Calculated properties

When tetragonal Ru2Rh4In5Ga (I4mm) is calculated with DFT-LDA (remark: doubtful: it includes the strain energy of another functional's geometry), the alloy formation enthalpy from the P4/mmm parent compounds RuRh2Ga3 and RuRh2In3 is 22.16 meV/atom.